DFT results

formula, symmetry, case, method, remark, result
libethenite HCu2PO5, -, "Cl at the O position (site 2 of 4), site fraction 1/20", DFT (PBE), -, mean separation between the doped site and its nearest neighbour (NN) 2.083 Å; lattice volume change on a per-atom basis 12.32 %
SnSi4C3Ge2, "Cm, #8", "Ga at the Si position (site 4 of 4), site fraction 1/12", DFT (PBEsol), doubtful, mean separation between the doped site and its nearest neighbour (NN) 1.986 Å
lithium aluminum hydride (LiAlH4), "Cmm2, #35", "O at the H position (1-fold site), 6.25% O-doped, under +0.75% (110) epitaxial strain", DFT (PBEsol), -, mean separation between the doped site and its nearest neighbour (NN) 1.739 Å; lattice volume change on a per-atom basis -3.621 %
RbTlO, P4/nmm, "P substituting for O, 1 in 8", DFT (PBEsol), -, mean separation between the doped site and its nearest neighbour (NN) 2.731 Å; lattice volume change on a per-atom basis -7.360 %
C5Si7, "P3m1, #156", "H at the C position (site 5 of 5), dopant: H, 5%", DFT (PBEsol), -, mean separation between the doped site and its nearest neighbour (NN) 1.124 Å
indium(I) tetrafluoroborate (InBF4), "Pnma, #62", "Se at the F position (site 3 of 3), site fraction 1/16", DFT (PBE), -, mean separation between the doped site and its nearest neighbour (NN) 2.173 Å; lattice volume change on a per-atom basis 8.433 %
Cs2SnBr3I3, Fmm2, "S substituting for I (site 2 of 2), 8.33% S", DFT (PBE), -, mean separation between the doped site and its nearest neighbour (NN) 2.456 Å; lattice volume change on a per-atom basis 0.169 %
Sb3GaSe4Te2, -, "Cl at the Se position (site 1 of 4) in a sheet, site fraction 1/8", DFT (PBE), -, mean separation between the doped site and its nearest neighbour (NN) 2.277 Å
KBe2BO3F2, R32, "As substituting for O, 1 in 12", DFT (PBEsol), -, mean separation between the doped site and its nearest neighbour (NN) 1.977 Å; lattice volume change on a per-atom basis 9.191 %
magnesium orthogermanate (Mg2GeO4), "P-3m1, #164", "P at the O position (site 1 of 2), site fraction 1/16", DFT (PBE), -, mean separation between the doped site and its nearest neighbour (NN) 2.212 Å; lattice volume change on a per-atom basis 5.758 %
tetragonal tungsten trioxide, "P4/ncc, #130", "N at the O position (next to 1 W), dopant: N, 4.17%", DFT (r2SCAN), -, mean separation between the doped site and its nearest neighbour (NN) 1.800 Å
B2NP, "Cm, #8", "Zn at the B position (site 4 of 6), dopant: Zn, 16.7%", DFT (PBEsol), -, mean separation between the doped site and its nearest neighbour (NN) 2.437 Å; lattice volume change on a per-atom basis 49.34 %
tetragonal BaO2, I4/mmm, "Cl substituting for O, 6.25% Cl", DFT (PBE), -, mean separation between the doped site and its nearest neighbour (NN) 3.082 Å; lattice volume change on a per-atom basis 18.67 %